Simulation summary

At the r²SCAN level, Na2YMnSe4 (P2/m) shows a minimum Mn–Se interatomic distance of 2.63 Å, a minimum Y–Se interatomic distance of 2.82 Å and a minimum Na–Se interatomic distance of 2.92 Å.
According to HSE06, Cl₃CsPd (Pm3̄m, No. 221) has a max. abs. magnetic moment per Pd atom (within atomic spheres) of 1.03 Bohr magnetons.
At the r²SCAN level, AsBrO₄Sr₂ (Pbcm, No. 57) shows a cell volume per atom of 18 Å³ per atom.
According to r²SCAN, AuPtSn₄ (P4/mmm, No. 123) has a ΔEf of -0.2 eV/atom.
According to r²SCAN, AuCuTaTi (P4mm, No. 99) has a perceptual lightness L* of 80, an a* value of -3, a CIE b* of 2 and a chroma (C*ab) of 4.
At the r²SCAN level, MnRhSe₄Ti (Cm, No. 8) shows a stiffness coefficient c44 of 38.4 GPa, a stiffness coefficient c55 of 29.6 GPa, a stiffness coefficient c66 of 22.5 GPa, a stiffness coefficient c15 of -2.5 GPa, a stiffness coefficient c25 of -1.4 GPa and a stiffness coefficient c35 of -1.1 GPa.
At the r²SCAN level, CoGaSc (C2/m, No. 12) shows an average net Bader charge per Sc atom of 1.55 e, an average net Bader charge per Co atom of -0.94 e and an average net Bader charge per Ga atom of -0.62 e.
At the r²SCAN level, HfCoZn3 (P21/m) shows a stiffness coefficient c44 of 13.7 GPa, a stiffness coefficient c55 of 51.2 GPa, a stiffness coefficient c66 of 46.1 GPa, a stiffness coefficient c15 of -0.7 GPa, a stiffness coefficient c25 of 2.9 GPa and a stiffness coefficient c35 of -11.5 GPa.
At the r²SCAN level, WMo (P21/m) shows a N_5d(EF) of W in states/(eV·W atom) of 0.37 and a N_4d(EF) of Mo in states/(eV·Mo atom) of 0.43.
At the r²SCAN level, Pd2BiSb (Pbcm) shows a minimum Pd–Sb interatomic distance of 2.72 Å and a minimum Pd–Bi interatomic distance of 2.85 Å.
According to r²SCAN, Nb3In (Cmcm) has an unscreened plasma frequency of 2.96 eV, a Fermi velocity vF (rms) of 3.36 ×10⁵ m/s, a ρ0 × λ of 20.1 ×10⁻¹⁶ Ω m², a lowest plasma frequency ωp of 2.67 eV, a largest principal plasma frequency of 3.30 eV and a product of resistivity and electron mean free path along the most favourable axis of 17.0 ×10⁻¹⁶ Ω m².
At the r²SCAN level, La3Y2 (R-3m) (remark: metallic, and in good metals electrons carry most of the heat) shows a K/G of 1.36, a compressional wave velocity of 3.20 km s⁻¹, a shear sound velocity of 1.95 km s⁻¹, an average sound velocity of 2.15 km s⁻¹, a Debye temperature (ΘD) of 194 K and a lower limit of lattice thermal conductivity of 0.36 W m-1 K-1. As measured, La0.60Y0.40 (alloy, dhcp, P63/mmc) has a Debye temperature of 175 K.
According to r²SCAN, AgAl₄Pt₃Y₂ (P4̄m2, No. 115) has a density of states at the Fermi level with spin-orbit coupling of 0.57 per eV per atom.
At the r²SCAN level, Bi₂O₄SeTh (P4/mmm, No. 123) shows an average Bader volume of Bi of 19.3 Å^3, an average Bader volume of Th of 16.9 Å^3, an average Bader volume of O of 12.9 Å^3 and an average Bader volume of Se of 31.3 Å^3.
At the r²SCAN level, CoGeHf₄ (P4/mcc, No. 124) shows an average Bader volume of Hf of 17.8 Å^3, an average Bader volume of Co of 18.8 Å^3 and an average Bader volume of Ge of 21.9 Å^3.
According to r²SCAN, BaBeLa₂O₅ (P2₁/c, No. 14) has a conduction-band density-of-states effective mass of 3.1 m₀, an effective density of states in the conduction band at room temperature of 1.4e+20 cm^-3, an energy separation to the next conduction band of 0.00 eV, a hole mass of 2.5 m₀, a valence-band density-of-states effective mass of 2.6 m₀ and a VB effective density of states at room temperature of 1e+20 cm^-3.
At the r²SCAN level, MnRhSn (P6₃/mmc, No. 194) shows an unscreened Drude plasma frequency ħω_p of 5.87 eV, a smallest principal value of unscreened ħω_p of 5.75 eV, a lowest plasmon frequency of 17.44 eV, a −ε1/ε2 at 633 nm of 0.15, a solar absorptance αs (opaque) of 44 % and a daylight transmittance of a 10 nm film of 33 %.
At the HSE06 level, Ag2CdGeTe4 (I-4) shows a calculated bandgap of 0.8 eV.
According to r²SCAN+rVV10, Ag₂As₄Sr₃ (C2/m, No. 12) has an unscreened plasma frequency of 1.69 eV, a Fermi velocity vF (rms) of 4.81 ×10⁵ m/s, a ρ0 × λ of 96.7 ×10⁻¹⁶ Ω m², a lowest plasma frequency ωp of 0.49 eV, a largest principal plasma frequency of 2.56 eV and a product of resistivity and electron mean free path along the most favourable axis of 48.9 ×10⁻¹⁶ Ω m².
According to r²SCAN+U shifted to the HSE06 gap, Zn2CoO4 (P4122) has a n∞ of 2.53, an electronic contribution to the dielectric constant of 6.40, an index of refraction n for 589 nm light of 2.86, an optical anisotropy Δn in the long-wavelength limit of 0.142, an optical birefringence at 589 nm of 0.214 and a threshold energy for direct absorption of 1 per micrometer of 2.49 eV.
According to r²SCAN+rVV10, C₈H₈Cl₂O₄S (P1̄, No. 2) has a principal EFG component Vzz at the S site of -25.1 ×10²¹ V/m², an electric field gradient asymmetry η at the sulfur nucleus of 0.69, a magnitude of the S quadrupole coupling constant of 42.2 MHz and a highest pure quadrupole resonance frequency of sulfur of 22.7 MHz.
According to r²SCAN, Co₄MnSi₂V (R3̄m, No. 166) has a cell volume per atom of 11 Å³ per atom.
At the r²SCAN level, C₂Hf₄SeTe (P6̄m2, No. 187) shows a cell volume per atom of 17 Å³ per atom.
According to r²SCAN, GaSi₇Ti₄ (I4̄m2, No. 119) has a closest Si–Si contact distance of 2.39 Å, a minimum Ga–Si interatomic distance of 2.52 Å and a minimum Ti–Si interatomic distance of 2.57 Å.
According to r²SCAN, Ca2Mg2GeSi (P4mm) has an average Bader volume of Ca of 15.8 Å^3, an average Bader volume of Mg of 7.0 Å^3, an average Bader volume of Ge of 47.4 Å^3 and an average Bader volume of Si of 47.6 Å^3.
According to r²SCAN, Ag₂Ca₄InZn (R3̄m, No. 166) has an average net Bader charge per Ca atom of 1.32 e, an average net Bader charge per Ag atom of -1.33 e, an average net Bader charge per Zn atom of -1.18 e and an average net Bader charge per In atom of -1.45 e.
According to r²SCAN, NdOsSi₃ (I4mm, No. 107) has a mean interband ε″ (800–2500 nm) of 23.
According to r²SCAN+U, Fr2NaCeI6 (Fm-3m) has an average net Bader charge per Fr atom of 0.88 e, an average net Bader charge per Na atom of 0.87 e, an average net Bader charge per Ce atom of 1.86 e and an average net Bader charge per I atom of -0.75 e.
According to r²SCAN, Ge₄IrLa₂Zn₃ (P4̄m2, No. 115) has a minimum Zn–Ge interatomic distance of 2.48 Å, a minimum Ir–Ge interatomic distance of 2.53 Å and a minimum La–Ge interatomic distance of 3.31 Å.
According to r²SCAN, F₆SiZn (P3̄1c, No. 163) has a K/G of 1.28, a compressional wave velocity of 5.10 km s⁻¹, a shear sound velocity of 3.15 km s⁻¹, an average sound velocity of 3.48 km s⁻¹, a Debye temperature (ΘD) of 470 K and a lower limit of lattice thermal conductivity of 1.3 W m-1 K-1.
At the r²SCAN level, In₃Zr (I4/mmm, No. 139) shows a ΔEf of -0.3 eV/atom.
According to r²SCAN+U, CoLaNaO₆W (P2₁, No. 4) has a principal EFG component Vzz at the Na site of -0.59 ×10²¹ V/m², an electric field gradient asymmetry η at the sodium nucleus of 0.36, a magnitude of the Na quadrupole coupling constant of 1.49 MHz, a highest pure quadrupole resonance frequency of sodium of 0.759 MHz, a principal EFG component Vzz at the La site of -10.8 ×10²¹ V/m² and an electric field gradient asymmetry η at the lanthanum nucleus of 0.09.